## AgKO$_2$ in C2/c, monoclinic
HSE06 hybrid DFT results
computed VBM–CBM gap: 2.94 eV

## GaTlSSe in P6$_3$mc, hexagonal, +3.6% axial strain along [11$\bar{2}$0] at fixed cross-section
SCAN0 results
computed VBM–CBM gap: 1.46 eV

## Sr2Au6Pb in Fm-3m
WC results
computed VBM–CBM gap: 0.00 eV

## Ni$_2$SnSeS$_2$ in C2/m, monoclinic
AM05 results
computed VBM–CBM gap: 0.00 eV

## W$_3$MoSe$_7$Te in P3m1, trigonal
HSE06+D3(BJ) results
computed VBM–CBM gap: 1.16 eV

## Ga$_2$Li$_2$Se$_3$Te in C2, monoclinic, in the Li$_2$Ga$_2$S$_3$Te lattice
HSE06 hybrid DFT results
computed VBM–CBM gap: 3.14 eV

## GaSc$_2$YN$_4$ in Cm, monoclinic
DD-r²SCANH results
computed VBM–CBM gap: 1.70 eV

## V$_2$SnTe$_4$ in C2/m, monoclinic
HSE06 hybrid DFT results
computed VBM–CBM gap: 0.00 eV